Task: estimate the PBE+D3(BJ) result for MoReS$_{2}$Se$_{2}$ (space group No. 156).
Answer: lattice parameter a 3.180 Å, c lattice constant 12.37 Å, ρ 7.728 g/cm³, average nearest-neighbor distance 2.437 Å, minimum first-shell distance around Mo 2.399 Å and maximum first-shell bond length around molybdenum 2.520 Å

Task: estimate the GGA-PBEsol result for HfTi$_{3}$AlN$_{3}$ (space group No. 187) (ε_[11$\bar{2}$0] = -1%, uniaxial).
Answer: lattice parameter a 3.026 Å, c lattice constant 23.60 Å, ρ 6.983 g/cm³, average nearest-neighbor distance 2.190 Å, minimum first-shell distance around Hf 2.186 Å and maximum first-shell bond length around hafnium 2.215 Å

Task: estimate the r²SCAN result for a 2D sheet of C.
Answer: lattice parameter a 2.456 Å, average nearest-neighbor distance 1.418 Å, geometric thickness (center to center of the outermost atoms) 0.000 Å, minimum first-shell distance around C 1.418 Å and maximum first-shell bond length around carbon 1.418 Å

Q: What does GGA-PBEsol give for Fe$_{5}$Co$_{2}$Pd$_{2}$Ni (space group No. 38)?
A: The lattice parameter a is 2.687 Å, the lattice constant b is 4.140 Å, the c lattice constant is 21.43 Å, the ρ is 9.317 g/cm³, the average nearest-neighbor distance is 2.427 Å and the minimum first-shell distance around Co is 2.326 Å.

Task: estimate the GGA-PBE result for W$_{2}$MoO$_{9}$ (space group No. 65) (ε_[001] = +1.5%, uniaxial).
Answer: lattice parameter a 5.409 Å, lattice constant b 16.22 Å, c lattice constant 3.886 Å, ρ 5.918 g/cm³, average nearest-neighbor distance 1.918 Å and minimum first-shell distance around O 1.905 Å

Q: What does PBE+D3(BJ) give for TiW$_{2}$MoS$_{8}$ (space group No. 156) (ε_[11$\bar{2}$0] = -3%, uniaxial)?
A: The lattice parameter a is 3.177 Å, the c lattice constant is 24.07 Å, the ρ is 6.180 g/cm³, the average nearest-neighbor distance is 2.392 Å, the minimum first-shell distance around W is 2.397 Å and the maximum first-shell bond length around tungsten is 2.422 Å.

Task: estimate the GGA-PBEsol result for Hf$_{3}$Al$_{3}$C$_{5}$ (space group No. 194) ((0001)-plane biaxial strain: +0.5%).
Answer: lattice parameter a 3.324 Å, c lattice constant 27.19 Å, ρ 8.635 g/cm³, average nearest-neighbor distance 2.126 Å, minimum first-shell distance around C 1.919 Å and maximum first-shell bond length around carbon 2.342 Å

Q: What does r²SCAN give for GaAlAs2 (space group P3m1)?
A: The lattice parameter a is 4.000 Å, the c lattice constant is 19.76 Å, the ρ is 4.486 g/cm³ and the average nearest-neighbor distance is 2.453 Å.

Q: What does GGA-PBEsol give for InGaAl6N8 (space group Pm)?
A: The lattice parameter a is 5.498 Å, the lattice constant b is 3.165 Å, the c lattice constant is 10.25 Å, the ρ is 4.268 g/cm³, the average nearest-neighbor distance is 1.906 Å and the angle between the a and c axes of the conventional cell is 90.09 deg.

Q: What does GGA-PBE give for Ga$_{2}$AlAs$_{2}$Sb (space group No. 8)?
A: The lattice parameter a is 15.51 Å, the lattice constant b is 4.170 Å, the c lattice constant is 9.935 Å, the ρ is 4.708 g/cm³, the average nearest-neighbor distance is 2.523 Å and the angle between the a and c axes of the conventional cell is 105.9 deg.

Q: What does PBE+D3(BJ) give for NbWMo$_{2}$Se$_{8}$ (space group No. 25) ((010)-plane biaxial strain: +1.5%)?
A: The lattice parameter a is 3.364 Å, the lattice constant b is 12.50 Å, the c lattice constant is 5.830 Å, the ρ is 7.452 g/cm³, the average nearest-neighbor distance is 2.546 Å and the minimum first-shell distance around W is 2.542 Å.

Task: estimate the GGA-PBEsol result for a 2D sheet of BiSbSe$_{2}$Te.
Answer: lattice parameter a 4.130 Å, lattice constant b 7.164 Å, average nearest-neighbor distance 2.862 Å and geometric thickness (center to center of the outermost atoms) 7.215 Å